hydroxylated α-cristobalite SiO₂(101) (single silanols, 4.9 OH/nm²), surface O atom (bonded to Si, and to Sb of the adsorbate; 0.4 Å below the adsorbate-free surface's top heavy atom) beside the adsorbed product of the step O-Sb(OEt)2* + Sb(SiMe3)3 → O-Sb(OEt)(Sb(SiMe3)2)* + SiMe3(OEt) (earlier: Sb(OEt)3 binds at O-H and loses OEt as EtOH), surface concentration Γ = 0.61 nm⁻² by r²SCAN on r²SCAN+rVV10 geometries (remark: the product may have lower forms) → Bader charge of O (ground state) -1.48 e
wurtzite gallium nitride, substitutional Fe on the Ga site neighboring substitutional In on the Ga site (Fe_Ga–In_Ga), total magnetization (μB): 5 for q = 0, 4 for q = -1, metastable minimum for q = -1 by HSE06 (remark: such values missed their lab check) → emission width at 0 K (hole capture at charge -1) 0.46 eV
4H-silicon carbide (No. 186), substitutional F on the C site neighboring substitutional Ti on the Si site (F_C–Ti_Si), 4H polytype, charge 0, spin 1/2, on the hexagonal site of Si and the quasi-cubic site of C, about Cs symmetry, nucleus: C with 4 Si at 1.85 to 1.89 Å, 3.53 Å from the atom with the most spin, mean of 2 alike by DD-PBE0 on HSE06 geometries → isotropic ¹³C hyperfine coupling a 10.3 MHz, axial ¹³C hyperfine coupling b (A∥ = a + 2b) 1.99 MHz, net spin on the atom (in its Voronoi cell) 0.018 electrons
Si3Ge (P-4m2) with Al on 0.521% of the Si sites (1.9×10²⁰ cm⁻³), ordered alloy, periodic array of neutral dopants, site beside 2 Si and 2 Ge, at the undoped r2SCAN lattice, site symmetry mm2, no spin-orbit coupling by TASK on r²SCAN geometries (remark: not checked against measurements; another form is close in energy, and other methods may prefer it) → Fermi level below the valence band edge (undoped host with as many holes in jellium) 0.138 eV
a-InGaZnO (In:Ga:Zn = 5:1:6), Zn atom (bonded to 4 O and 1 H; to 4 O without the defect; 2.07 Å from the defect) at an O vacancy holding one H (charge -1; as H on metal; the missing O was bonded to 4 Zn; nearest metals Zn at 1.8 Å, Zn at 1.9 Å, Zn at 2.1 Å, Zn at 2.1 Å and Ga at 3.5 Å) by HSE06 on r²SCAN geometries (remark: such values missed their lab check; a learned potential made the glass; it may ionize in a larger cell; metals trap two of the electrons, and in HSE06 such forms are almost never as stable as charge +1) → quadrupole coupling C_Q of ⁶⁷Zn 22.3 MHz
oxygen-containing Σ = 3 (111)[11̄0] symmetrical tilt (coherent twin) boundary in face-centred cubic Ir, dopant on Ir site, 1.3 dopant atoms/nm² by LAK + Landauer transport (remark: the same calculation in r2SCAN missed its lab check on pure metals' clean boundaries; may not be converged) → specific resistance added to the clean boundary's 0.126 fΩ m², specific resistance 0.226 fΩ m², mean electron reflection probability 29.6 %, Landauer conductance per area 1.310 ×10¹⁵ S/m²
product complex of the gas-phase ligand exchange MoOCl4 + Al(N(CH3)2)3 → MoO(N(CH3)2)Cl3 + Al(N(CH3)2)2Cl, spin-zero state by PW6B95-D3(BJ)//ωB97X-D3(BJ) (remark: not checked against measurements) → enthalpy at 298 K relative to the separated reactants -103.8 kJ/mol
silicon (Si) (No. 227), interstitial silver atom at a 90° Shockley partial dislocation, Burgers vector 1/6⟨112⟩, line along ⟨110⟩, glide plane (111), core structure: glide set, with the single-period reconstruction, one defect per 15.4 Å of line by HSE06 on r²SCAN geometries (remark: not checked against measurements) → most stable charge state (at the core, Fermi level at mid-gap) 1 e, most stable charge state (in the bulk, Fermi level at mid-gap) 1 e, transition level above the bulk valence band (+1/0, at the core) 0.82 eV